DFT results

RPBE gives one adsorbed Ti atom on a (100)-oriented Cu substrate compressed by 3% along both in-plane directions (remark: the same calculation in r2SCAN+rVV10 missed its lab check on metal adatoms) an adatom adsorption energy, E_ads = E(slab+atom) − E(slab) − E(atom) of -3.101 eV.
DFT (PBEsol) predicts that an individual Sb atom on the (0001) surface of Os (remark: not checked against measurements) has an adatom adsorption energy, E_ads = E(slab+atom) − E(slab) − E(atom) of -4.987 eV.
r²SCAN+rVV10 gives a lone nitrogen adatom on monolayer MoSe2 (remark: not checked against measurements; the adatom is metastable, as it's lower once it enters or rearranges the surface) an adatom adsorption energy, E_ads = E(slab+atom) − E(slab) − E(atom) of -1.878 eV.
r²SCAN+rVV10 gives an individual Pb atom on the (111) surface of Al (remark: this method missed its lab check on metal adatoms) an adatom adsorption energy, E_ads = E(slab+atom) − E(slab) − E(atom) of -2.984 eV.
rev-vdW-DF2 gives a Na adatom on bare InP(110) (remark: the same calculation in r2SCAN+rVV10 missed its lab check on metal adatoms) an adatom adsorption energy, E_ads = E(slab+atom) − E(slab) − E(atom) of -1.545 eV.
DFT (PBEsol) predicts that a single Mn adatom on Si(111), with one F on each top Si atom (remark: the same calculation in r2SCAN+rVV10 missed its lab check on metal adatoms; functionals disagree on its spin; an idealized termination) has an adatom adsorption energy, E_ads = E(slab+atom) − E(slab) − E(atom) of -1.350 eV.
rev-vdW-DF2 gives a single Zn atom on pristine α-Al2O3(0001) (remark: the same calculation in r2SCAN+rVV10 missed its lab check on metal adatoms) an adatom adsorption energy, E_ads = E(slab+atom) − E(slab) − E(atom) of -0.314 eV.
rev-vdW-DF2 predicts that Mn₁ on 1.5% biaxially strained (tensile) monolayer MoS2 (remark: the same calculation in r2SCAN+rVV10 missed its lab check on metal adatoms; functionals disagree on its spin) has an adatom adsorption energy, E_ads = E(slab+atom) − E(slab) − E(atom) of -1.297 eV.
rev-vdW-DF2 predicts that a single Ag adatom on Ge(100)-(2×1):H (1 H per Ge dimer atom) (remark: the same calculation in r2SCAN+rVV10 missed its lab check on metal adatoms; it lies within the top layers, so is no ordinary adatom) has an adatom adsorption energy, E_ads = E(slab+atom) − E(slab) − E(atom) of -1.086 eV.
r²SCAN+rVV10 predicts that one adsorbed Pt atom on a (110)-oriented Mo substrate compressed by 3% along both in-plane directions (remark: this method missed its lab check on metal adatoms) has an adatom adsorption energy, E_ads = E(slab+atom) − E(slab) − E(atom) of -6.632 eV.
HSE06+D3(BJ)//r²SCAN+rVV10 gives a lone sodium adatom on monolayer WS2 (remark: the same calculation in r2SCAN+rVV10 missed its lab check on metal adatoms) an adatom adsorption energy, E_ads = E(slab+atom) − E(slab) − E(atom) of -0.984 eV.
RPBE gives an adsorbed Pd monomer on the clean (001) surface of beta-Mo2N (remark: the same calculation in r2SCAN+rVV10 missed its lab check on metal adatoms) an adatom adsorption energy, E_ads = E(slab+atom) − E(slab) − E(atom) of -3.332 eV.
DFT (PBEsol) gives an individual P atom on the (111) surface of Rh (remark: not checked against measurements) an adatom adsorption energy, E_ads = E(slab+atom) − E(slab) − E(atom) of -6.062 eV.
RPBE gives an individual Au atom on the (100) surface of Fe (remark: the same calculation in r2SCAN+rVV10 missed its lab check on metal adatoms) an adatom adsorption energy, E_ads = E(slab+atom) − E(slab) − E(atom) of -3.102 eV.
DFT (PBEsol) gives an individual Fe atom on the (100) surface of Ta (remark: the same calculation in r2SCAN+rVV10 missed its lab check on metal adatoms; functionals disagree on its spin) an adatom adsorption energy, E_ads = E(slab+atom) − E(slab) − E(atom) of -5.843 eV.
RPBE gives one adsorbed Au atom on a (110)-oriented W substrate compressed by 1.5% along both in-plane directions (remark: the same calculation in r2SCAN+rVV10 missed its lab check on metal adatoms) an adatom adsorption energy, E_ads = E(slab+atom) − E(slab) − E(atom) of -3.164 eV.
r²SCAN+rVV10 predicts that a lone W adatom on the Cu-alloyed Ru(0001) surface, with Cu in 25% of top-layer sites (remark: this method missed its lab check on metal adatoms; the program warned about an electronic state; the slab's magnetism may be an artefact; the added element's arrangement is assumed) has an adatom adsorption energy, E_ads = E(slab+atom) − E(slab) − E(atom) of -6.994 eV.
RPBE gives a single Ni adatom on Ag(100) (remark: the same calculation in r2SCAN+rVV10 missed its lab check on metal adatoms) an adatom adsorption energy, E_ads = E(slab+atom) − E(slab) − E(atom) of -2.430 eV.
HSE06+D3(BJ)//r²SCAN+rVV10 predicts that a single Os adatom on monolayer 1T-PtSe2 (remark: the same calculation in r2SCAN+rVV10 missed its lab check on metal adatoms; the adatom is metastable, as it's lower once it enters or rearranges the surface; functionals disagree on its spin) has an adatom adsorption energy, E_ads = E(slab+atom) − E(slab) − E(atom) of -3.023 eV.
r²SCAN+rVV10 gives a lone germanium adatom on monolayer MoTe2 (remark: not checked against measurements; functionals disagree on its spin) an adatom adsorption energy, E_ads = E(slab+atom) − E(slab) − E(atom) of -1.326 eV.
rev-vdW-DF2 predicts that a Nb adatom on bare MgO(100) (remark: the same calculation in r2SCAN+rVV10 missed its lab check on metal adatoms) has an adatom adsorption energy, E_ads = E(slab+atom) − E(slab) − E(atom) of -1.654 eV.
rev-vdW-DF2 predicts that a single palladium adatom supported on monolayer ZrS2 in the 1T phase (remark: the same calculation in r2SCAN+rVV10 missed its lab check on metal adatoms) has an adatom adsorption energy, E_ads = E(slab+atom) − E(slab) − E(atom) of -3.668 eV.